compound, symmetry, functional, formation energy [eV per atom]
PdSe7Ta2, "C2/m, monoclinic", r²SCAN+rVV10, -0.70
NbWZr, "Imma, orthorhombic", r2SCAN, -0.03
BaIrLa2, "R-3m, rhombohedral", r2SCAN, -0.48
CuIO6Sr2, "I4/m, tetragonal", r2SCAN, -1.67
Cr3InNi12, "P4/mmm, tetragonal", r2SCAN, 0.01
Bi2Cs2Gd2S, "I4/mmm, tetragonal", r²SCAN+rVV10, -1.23
BiBr8CsSn2, "P-1, triclinic", r²SCAN+rVV10, -0.99
F12Fr4Ga2KLi, "R-3m, rhombohedral", r2SCAN, -3.06
Ir3La2RhSi4, "P-4m2, tetragonal", r2SCAN, -1.13
FeLi4O12Te2V, "P1, triclinic", r²SCAN+U, -1.82
CuMg4Ni, "P6222, hexagonal", r2SCAN, -0.11
Ag2AsHSe4, "P1, triclinic", r2SCAN, -0.06
ScAm2NbO7, Imma, r2SCAN, -3.35
Al3MgPt4, "Pmma, orthorhombic", r2SCAN, -1.00
Ir2Pd3, R-3m, r2SCAN, 0.03
CaMgAgSn2, I-4m2, r2SCAN, -0.39
AuCr4GaS8, "F-43m, cubic", r2SCAN, -0.92
Gd3La13O24, "P1, triclinic", r2SCAN, -3.68
Au4CuMgZn2, "R-3m, rhombohedral", r2SCAN, -0.29
Ba3In3Pt2, "Cmcm, orthorhombic", r2SCAN, -0.74
MnNiRbS3, "P21/m, monoclinic", r2SCAN, -0.91
Bi3Te, "Pmm2, orthorhombic", r²SCAN+rVV10, -0.03
C18H14I2N2O2, "P-1, triclinic", r²SCAN+rVV10, -0.06
La12Rh2Ir5, C2/m, r2SCAN, -0.64